Calculated properties

Calculations on an ordered monolayer of the thiol C18H38S (R-SH → RS* + H*, R = octadecyl, H* on a surface anion) on bare GaN(10-10) with BEEF-vdW on rev-vdW-DF2 geometries (remark: this kind of calculation missed its lab check) yield a packing density with the lowest energy per molecule (out of 2.43, 3.04 and 4.06) of 3.04 molecules/nm². With LAK on r²SCAN geometries, we obtain for an In atom (neighbours O at 2.06, 2.11, 2.13, 2.13 and 2.15 Å; nearest metal Ga at 3.10 Å; 2.54 Å from the defect) at an O vacancy (charge +1; the missing O was bonded to 3 In and 1 Ga; nearest metals In at 2.0 Å, In at 2.3 Å, In at 2.5 Å, Ga at 2.7 Å and Zn at 3.5 Å) in low-density amorphous InGaZnO4 (4.75 g/cm³) (remark: a learned potential made the glass; this form is never the stable one in HSE06) a net s spin on the atom (in its PAW sphere) of 0.001 electrons, a net p spin on the atom (in its PAW sphere) of 0.000 electrons and a net d spin on the atom (in its PAW sphere) of 0.001 electrons. Calculations on a vacancy–vacancy defect pair (Vac_O–Vac_Si) in quartz (SiO2) in P3_221, no. 154 (net magnetization 1 μB (q = -1), 0 μB (q = -2)) with r²SCAN (remark: it has rearranged away from the named sites; such barriers missed their lab check, and real ones can be far lower) yield a classical capture barrier from the configuration-coordinate curves (electron capture at charge -1) of 0.90 eV, a Marcus capture barrier (electron capture at charge -1) of 1.14 eV and a Marcus capture barrier (hole capture at charge -2) of 0.70 eV. Calculations on the reaction SiCl4(g) + H* → SiCl3* + HCl(g) (exchange with a surface group; the two bonds swap partners) at a surface Si atom at a step's edge on H/Si(001)-(2×1) with unrebonded SB-type steps (4.73 nm² surface cell) with r²SCAN+rVV10 yield a Si-Si distance at the transition state (a bond that the reaction forms) of 2.70 Å, a Cl-H distance at the transition state (a bond that the reaction forms) of 1.75 Å, a Si-Cl distance at the transition state (a bond that the reaction breaks) of 2.69 Å, a Si-H distance at the transition state (a bond that the reaction breaks) of 1.81 Å and a lower bound on the transition state's imaginary frequency of 734 cm-1. With PBEsol ΔSCF on r²SCAN+rVV10 geometries, we obtain for a surface Al atom (bonded to 3 N, and to C of the adsorbate; 0.1 Å above the adsorbate-free surface's top heavy atom; one of 2 alike) beside reacted InMe3 (split into CH3In (on N) and 2 × CH3 (on Al)) on bare (10-10) face of AlN (coverage 1.08 × 10¹⁴ cm⁻²) (remark: its lab check passed, but had no case like this; its calibration, in a metal, may not carry over; other products may be lower) a core-level Al 2p3/2 binding energy (from the vacuum level of the adsorbate-free surface, calibrated to one measured line) of 77.49 eV. With PBE0-D3(BJ)//ωB97X-D3(BJ), we obtain for the reaction of RhF6 with N2H4 to form Rh(NH2NH)F5 and HF in the gas phase (remark: the same calculation in ωB97M-V missed its lab check on transition metals' reaction enthalpies; a species has a lower, rearranged form; a species is a high-lying quartet, not what would really form) a reaction enthalpy at 298 K of -289.1 kJ/mol. With optB88-vdW//rev-vdW-DF2, we obtain for breakdown of CH2C already adsorbed on Si-terminated NbSi2(10-12) into CH2* and adsorbed C (remark: the same calculation in rev-vdW-DF2 missed its lab check) an activation barrier from the adsorbed reactant of 1.14 eV. With rev-vdW-DF2, we obtain for the elementary step SiH4* → SiH3* + H* on the Si termination of tetragonal MoSi2(112) at 14.5 nm⁻² F precoverage (surface cell area 1.24 nm²) (remark: this method missed its lab check on clean surfaces' barriers; the surface itself rearranges; the layer has a lower arrangement that the search missed; the barrier may be too high, as the path starts above the reactants' lowest state; the saddle has no imaginary mode on a rigid slab; the layer rearranges into a higher form than its reference, and a lower one may exist; may include a further rebuilding of the surface) an activation barrier from the adsorbed reactant of 1.18 eV. With HSE06 on r²SCAN geometries, we obtain for a Ga atom (bonded to 4 O; 3.52 Å from the defect) at an O vacancy holding one H (charge +1; as H on metal; the missing O was bonded to 1 In and 2 Ga; nearest metals Ga at 1.7 Å, In at 2.2 Å, Ga at 2.4 Å, Ga at 2.7 Å and Ga at 3.5 Å) in a-In-Ga-O (cation ratio In:Ga = 3:1) (remark: such values missed their lab check; a learned potential made the glass) a quadrupole coupling C_Q of ⁷¹Ga of -14.6 MHz. Calculations on a Pd-on-Si substitution in β-Si3N4 in P6_3/m, no. 176 (net magnetization 2 μB (q = -2), 1 μB (q = -3)) with r²SCAN (remark: such energies were too low in their lab check) yield a vertical emission energy if radiative (electron capture at charge -2) of 0.72 eV, a vertical photoionization energy (electron release from charge -3) of 3.17 eV, a vertical emission energy if radiative (hole capture at charge -3) of 1.82 eV and a vertical photoionization energy (hole release from charge -2) of 4.27 eV. Calculations on a N–vacancy defect pair (N_O–Vac_La) in hexagonal La2O3 (charge +2, on the O site with 4 La at 2.37 to 2.45 Å, atom: O with 3 La at 2.28 to 2.32 Å, 2.5 Å from the defect) with PBEsol ΔSCF on r²SCAN geometries (remark: such values missed their lab check) yield a core-level O 1s binding-energy shift (relative to the same site in the perfect crystal) of -0.31 eV and a core-level O 1s binding-energy shift (relative to the mean over O's sites in the perfect crystal) of -0.18 eV. With PBEsol on r²SCAN+rVV10 geometries, we obtain for a freestanding (101)-oriented HfO2 thin film 8 cation layers thick, cut from the ferroelectric orthorhombic Pca2_1 phase (polar c axis, 3 HCl adsorbed on each surface per 36 Å² cell, surfaces labeled by the as-cut polarization) (remark: not checked against measurements; the film left that phase as it relaxed, and what it became depends on the search; sensitive to the arrangement of H) a vacuum level at the polarization's positive face minus that at its negative face of -0.27 eV.